DFT results

bare Ge(100), with buckled dimers (p(2×2)), Mo atom (bonded to 2 O and 2 Cl, and to Ge of the surface) of intact adsorbed MoO2Cl2, coverage 0.78 per nm²
functional: r2SCAN on r2SCAN+rVV10 geometries
initial-state Bader charge of Mo (no core hole): 2.14 e

non-crystalline Ga-Zn oxide of metal composition Ga:Zn = 1:5, O atom (bonded to 4 Zn; 3.80 Å from the defect) at interstitial H (charge +1; as a hydroxyl; nearest metals Ga at 2.3 Å, Zn at 2.6 Å, Ga at 2.7 Å, Zn at 2.9 Å and Zn at 3.1 Å)
functional: r2SCAN
remark: such values missed their lab check; a learned potential made the glass
¹⁷O C_Q: 2.80 MHz
EFG asymmetry parameter η: 0.63

beta-Si3N4, pair made of germanium replacing silicon and the nitrogen vacancy, on the N site with 3 Si neighbours at a mean 1.74 Å, net spin 1 μB at charge -2 and 0 μB at charge -3, in a metastable form at charge -2
functional: r2SCAN
remark: it has rearranged away from the named sites; such values missed their lab check
emission bandwidth at 0 K for hole capture by a center of charge -3: 0.53 eV

the reaction CH3NCH2* → CH3NCH* + H* on Hf/N-terminated HfN(100)
functional: rev-vdW-DF2
remark: this method missed its lab check; the program warned about an electronic state
E_a from the adsorbed reactant: 0.70 eV
apparent activation energy relative to the gas-phase reactant: -1.27 eV

La3Sn7 (Cmmm, No. 65), r2SCAN structure, axes a < c < b
functional: LAK
specific Sharvin conductance, (111) plane: 0.327 ×10¹⁵ S/m²

gas-phase reaction Se(OEt)2 + H2O → Se(OH)(OEt) + EtOH
functional: r2SCAN-D4//PBE0-D3(BJ)
remark: not checked against measurements; the barrier from the reactants' complex may be much higher
enthalpy of activation at 298 K (one step, relative to separated reactants): 98.9 kJ mol⁻¹

reaction of adsorbed CH with adsorbed O to form adsorbed OH and adsorbed C on Mo(111)
functional: optB88-vdW//rev-vdW-DF2
remark: not checked against measurements
energy change of the surface reaction, each species adsorbed on its own: 0.63 eV

NO* → N* + O* on Al-terminated Al3Ta(110)
functional: optB88-vdW//rev-vdW-DF2
remark: not checked against measurements
energy change of the surface reaction, each species adsorbed on its own: -3.33 eV

bare Si0.5Ge0.5(100), with buckled dimers (p(2×2)), 1.23 nm² cell
functional: r2SCAN+rVV10
remark: one random arrangement of the alloy
energy of the highest occupied electronic state in the slab's upper half, with the vacuum level at zero: -5.28 eV
conduction band minimum of the slab's upper half relative to vacuum: -4.82 eV

TaN (P-6m2, No. 187), WC-type structure, in shear on (10-10) along [-12-10], other stresses relaxed
functional: r2SCAN
E_strain at shear strain γ = 1.4%: 1.5 meV atom⁻¹
E_strain at shear strain γ = 3.5%: 9.6 meV atom⁻¹
E_strain at shear strain γ = 7%: 39.5 meV atom⁻¹
E_strain at shear strain γ = 10.5%: 88.6 meV atom⁻¹
E_strain at shear strain γ = 14%: 155.4 meV atom⁻¹
E_strain at shear strain γ = 17.5%: 236.7 meV atom⁻¹

LuRu (Pm-3m, No. 221), r2SCAN structure
functional: LAK + Boltzmann transport with a constant relaxation time
remark: the same calculation in r2SCAN missed its lab check on Hall coefficients for a constant mean free path
ordinary low-field Hall coefficient R_H at 295 K (negative for electrons): 0.568 ×10⁻¹⁰ m³/C

the aqueous cleavage of the Si-N bond of Si(NH2)2(OH)-NH2 (a cluster model of silicon nitride) by HF2⁻, 3 further explicit waters, etchant at 1 mol/L, associative path
functional: ωB97M-V/C-PCM//B3LYP-D4
remark: this method missed its lab check; ωB97M-V's Si-N barriers are far below those from measured etch rates
Gibbs free energy barrier at 25 °C (largest rise from the reactants or any preceding minimum): 48.5 kJ mol⁻¹
log10 of the Eyring rate constant per bond (s⁻¹) at 25 °C and 1 M etchant: 4.3

InGaZnO4 (amorphous), O atom (neighbours Ga at 1.93 Å (which has 5 O), Zn at 1.93 Å (5 O), Zn at 1.96 Å (3 O), In at 2.54 Å (6 O); 2.88 Å from the defect) at interstitial H (charge -1; as H on metal; nearest metals Zn at 1.6 Å, Zn at 1.7 Å, In at 3.2 Å, In at 3.2 Å and Ga at 3.3 Å)
functional: r2SCAN
remark: not checked against measurements; a learned potential made the glass; usually not the lowest form at this charge; without the cell's charged background, about 0.2 eV higher per unit of positive charge; with the core hole its sign may differ
initial-state O 1s core-level shift (CLS) from the mean O binding energy in the defect-free film: -0.16 eV
O 1s BE shift (initial state only, same atom, defective minus pristine): -0.32 eV

tetragonal BaTiO3 (P4mm), Cu on Ba's site
functional: r2SCAN
remark: the perfect host is probably unstable at 0 K
Bader charge of the Cu atom in charge state +1: 1.27 e
Bader charge of the Cu atom in charge state 0: 1.13 e
Bader charge of the Cu atom in charge state -1: 0.78 e

otherwise Cl-covered Si(001)-2×1, reaction GeH3CH3(g) → GeH2CH3* + H* (dissociative adsorption) at the two atoms of one dimer (bare Si and bare Si), 2.36 nm² cell
functional: HSE06-D3(BJ)//r2SCAN+rVV10 with a CCSD(T) cluster correction
remark: not checked against measurements
adsorption energy before reaction, E(adsorbed) − E(separated): -0.80 eV
ΔE_rxn from the separated reactants to the product: -2.69 eV

perovskite BaSnO3, (110) film at +2% biaxial strain, space group Cmmm, pseudocubic axes a ≤ b
functional: PBEsol on r2SCAN+rVV10 geometries
remark: not checked against measurements
average Born effective charge of Ba along the a axis: 2.76 e
mean barium dynamical effective charge along the b axis: 2.76 e
mean cc component of the Born effective charge tensor of Ba: 2.75 e
average Born effective charge of Sn along the a axis: 4.46 e
mean tin dynamical effective charge along the b axis: 4.47 e
mean cc component of the Born effective charge tensor of Sn: 4.50 e